DFT results

ZrGa2 in P6/mmm, +1.5% shear strain between [0001] and [11-20] by r2SCAN -> mean nearest-neighbour distance 2.564 Å, smallest first-neighbour distance of gallium 2.361 Å, largest Ga–ligand distance in the first coordination shell 2.362 Å
In4CsBr5 in I4/m by PET-OMAD-S (machine-learned potential) -> enthalpy of formation -0.91 eV/atom
Ti2WHfSi4 in Pmm2 by HSE06 -> average DOS within approximately ±0.2 eV of the Fermi level 0.367 states/eV per atom
ScSbSeTe2 in C2/m by M05-2X -> calculated band gap 3.46 eV
GaIn2N3 in P-3m1, +0.75% strain applied along the [0001] axis by PET-OMat-S+D3(BJ) (machine-learned potential) -> E_strained − E_unstrained 0.704 meV/atom, uniaxial stress (+ tensile, − compressive) 2.583 GPa
ordered In0.75Al0.25P in R3m by PBEsol (remark: without LO-TO splitting) -> maximum zone-center phonon frequency (no LO-TO splitting) 429 cm^-1
In (indium) in Cmcm by PBEsol (remark: without LO-TO splitting) -> maximum zone-center phonon frequency (no LO-TO splitting) 114 cm^-1
GaPd2Sc3 in P4/mmm by PET-OMat-S (machine-learned potential) -> enthalpy of formation -0.81 eV/atom